r2SCAN gives titanium-site manganese (Mn_Ti) (site 1 of 2) in Ta₃NbTi₂C₆ (space group P3m1, #156) (1-in-8 replacement) a D(E) averaged from about 0.4 eV below to about 0.4 eV above E_F of 0.333 states/eV per atom, a spin polarisation near the Fermi level of 2.93 %, a net spin magnetic moment per cell of 2.411 μ_B and a largest local magnetic moment (spin contribution) of 2.725 μ_B.
mBEEF gives cobalt-site iridium (Ir_Co) (16-fold site) in FeCo₂ (space group R3m, #160) (1-in-16 replacement) a D(E) averaged from about 0.4 eV below to about 0.4 eV above E_F of 0.699 states/eV per atom, a spin polarisation near the Fermi level of -61.33 %, a net spin magnetic moment per cell of 49.83 μ_B and a largest local magnetic moment (spin contribution) of 3.062 μ_B.